When RhHg7Cs8H8F48 (Cm) is calculated with DFT (r2SCAN), the atomic volume is 16.4 Å3/atom.

When Sn on the Te site in BeTe (F-43m) is calculated with the study of a defect (r2SCAN, against HSE06's band edges), the E_form (mid-gap Fermi level, growth conditions favoring the defect) is 2.58 eV.

When ordered MgSe0.2S0.8 (I4/mmm) is calculated with DD-r2SCANH with spin-orbit coupling, the smallest vertical gap relative to the band gap E_g, both from DD-r2SCANH is 0.14 eV.

When ZnCsF4 (C2/c) is calculated with DFT (r2SCAN), the atomic volume is 16.3 Å3/atom.